First-principles data

At the DFT-r2SCAN level, FeIr3 (space group Imm2) shows a d ln M/d ln V of 0.57 and a B of 311 GPa.
According to DFT-r2SCAN, orthorhombic Y2CoIrZn (space group Imm2, no. 44) has a d ln M/d ln V of 2.31 and a B of 103 GPa.
According to DFT-r2SCAN, orthorhombic TiAgIn (space group Cmcm, no. 63) has a d ln M/d ln V of 0.63 and a B of 98.2 GPa.
According to DFT-r2SCAN, rhombohedral TaNb6Co6 (space group R-3m, no. 166) has a d ln M/d ln V of 10.4 and a B of 175 GPa.
At the DFT-r2SCAN level, Pt2NiIn (space group P4/mmm) shows a d ln M/d ln V of 1.42 and a B of 199 GPa.
According to DFT-r2SCAN, tetragonal WCr3Ir4 (space group I4/mmm, no. 139) has a d ln M/d ln V of 1.85 and a B of 238 GPa.
At the DFT-r2SCAN level, orthorhombic Ni5Pt7 (space group Pmm2, no. 25) shows a d ln M/d ln V of 0.76 and a B of 223 GPa.
At the DFT-r2SCAN level, tetragonal VNi2Pt (space group I-4m2, no. 119) shows a d ln M/d ln V of 9.12 and a B of 238 GPa.
According to DFT-r2SCAN, tetragonal Mo4Cr3 (space group I4/mmm, no. 139) has a d ln M/d ln V of 3.53 and a B of 179 GPa.
At the r²SCAN+rVV10 level, trigonal VMoTeSe3 (space group P3m1, no. 156) shows a d ln M/d ln V of 0.43 and a B of 36.6 GPa.
At the DFT-r2SCAN level, SrCa3Ru4O12 (space group Pm) shows a d ln M/d ln V of 0.05 and a B of 193 GPa.
According to DFT-r2SCAN, K3Pd2O4 (space group Cmcm) has a d ln M/d ln V of 0.11 and a B of 42.6 GPa.